DFT results

r²SCAN gives AuIn in Cm a formation energy from the elements of -0.11 eV/atom. Experimentally, AuIn (phase not stated) has a formation enthalpy of -10.8 kcal/mol (298.15 K).

PBE gives In₃Ga₃Al₂As₈ in P3m1 a formation energy from the elements of -0.31 eV/atom.

MACE-MPA-0 (machine-learned potential) gives CsLaHf₂O₆ in P4/mmm a formation energy from the elements of -3.37 eV/atom.

PET-OMat-S (machine-learned potential) predicts that NaGe₅ in P-42₁m has a formation energy from the elements of 0.03 eV/atom.

revPBE gives RuNi₄Si₁₀ in R-3m a formation energy from the elements of -0.29 eV/atom.

rev-vdW-DF2 predicts that Zr₃Nb₃C₄ in P3m1 (remark: doubtful: it includes the strain energy of another functional's geometry) has a formation energy from the elements of -0.58 eV/atom.

r2SCAN+D4 gives Al₄PAs₂Sb in R3m a formation energy from the elements of -0.50 eV/atom.

optB88-vdW predicts that NbRu₂IrO₈ in Imm2 (remark: doubtful: it includes the strain energy of another functional's geometry) has a formation energy from the elements of -1.70 eV/atom.

PBE gives Mg3Cd3Zn2O8 in Pmm2 a formation energy from the elements of -1.67 eV/atom.

LDA gives Sn₅Ge₇ in C2 (remark: doubtful: it includes the strain energy of another functional's geometry) a formation energy from the elements of 0.12 eV/atom.

PBE gives CrVAs2 in P-3m1 (remark: doubtful: it includes the strain energy of another functional's geometry) a formation energy from the elements of -0.28 eV/atom.

PET-OMat-S (machine-learned potential) gives LuScAuGa in F-43m a formation energy from the elements of -0.70 eV/atom.

PET-OMAD-S (machine-learned potential) gives L12 Cu₃Au a formation energy from the elements of -0.05 eV/atom. In the lab, it shows a formation enthalpy of -26.8 kJ/mol (L12).

SevenNet-0 (machine-learned potential) predicts that Ga₅AlNSb₅ in Cm has a formation energy from the elements of -0.03 eV/atom.

PBE predicts that ordered ReSe₁.₅Te₀.₅ in P3m1 (remark: doubtful: it includes the strain energy of another functional's geometry) has a formation energy from the elements of 0.07 eV/atom.

PBE predicts that Be₁₅Zr₆Fe₈ in Fm-3m has a formation energy from the elements of -0.20 eV/atom.

rev-vdW-DF2 gives Ti₂NbN₃ in C2/m (ordering with C2/m symmetry, 50% of pairs unlike) (remark: doubtful: it includes the strain energy of another functional's geometry) a formation energy from the elements of -1.70 eV/atom.

PET-OMat-S (machine-learned potential) predicts that an atomically thin sheet of Zr₂S₂SeTe has a formation energy from the elements of -1.20 eV/atom.

PBE predicts that Fe₉Au₂Ga₁₀ in C2/m has a formation energy from the elements of -0.14 eV/atom.

LAK predicts that ZrNbO₄ in P-4m2 (remark: doubtful: it includes the strain energy of another functional's geometry) has a formation energy from the elements of -3.14 eV/atom.

LDA gives NbWSe₃Te in P3m1 (remark: doubtful: it includes the strain energy of another functional's geometry) a formation energy from the elements of -0.55 eV/atom.

PBE predicts that Co₃Pd₂Ni₂ in R3m has a formation energy from the elements of 0.08 eV/atom.

PET-MAD-S 1.6 (machine-learned potential) predicts that Cd₆S₅Se in P3m1 has a formation energy from the elements of -0.81 eV/atom.

PBE predicts that VN (vanadium nitride) in P4/nmm has a formation energy from the elements of -1.02 eV/atom. Experiment gives VN (Fm-3m) a formation enthalpy of -52 kcal/mol (298 K).